Calculated properties

Compound, Symmetry, System, Method, Remark, Result
ordered Ge2.5Si1.5C3, #8, "point defect Bi_Ge (site 4 of 5), 1 in 15", HSE03, -, DOS near EF (about ±0.4 eV) 0.130 states/eV per atom
CuNi2Ru, #187, "point defect Va_Ru^×, 36-atom cell", GGA-PBEsol, -, DOS near EF (about ±0.4 eV) 1.252 states/eV per atom
Cr2ZrHf2N5, #166, "point defect Va_Cr^×, 40-atom cell", GGA-PBEsol, doubtful, DOS near EF (about ±0.4 eV) 0.337 states/eV per atom; spin polarisation near the Fermi level 8.84 %; total spin moment per cell 12.51 μ_B; max. atomic spin moment ms 2.135 μ_B
Y6Ge2As3Se, P-1, "neutral Se-on-Ge antisite, 36-atom cell", DFT-LDA, -, DOS near EF (about ±0.4 eV) 0.289 states/eV per atom
TaZr2Se6, #2, "point defect Sb_Se (next to 2 Ta and 1 Zr), 1 in 24", r2SCAN meta-GGA, -, DOS near EF (about ±0.4 eV) 0.300 states/eV per atom
Cu4Ba2GeSb3, #115, "point defect Sb_Cu^× (site 1 of 3), 30-atom cell", r2SCAN+SOC, -, DOS near EF (about ±0.4 eV) 0.325 states/eV per atom
BiAgSb2Te4, #139, -, GGA-PBEsol, -, DOS near EF (about ±0.4 eV) 0.482 states/eV per atom; highest phonon frequency at q = 0 for the cell used in the calculation 114.2 cm^-1
Ni3Mg2B, #166, "point defect Al_Ni, 1 in 12", MS-PBEl, -, DOS near EF (about ±0.4 eV) 0.389 states/eV per atom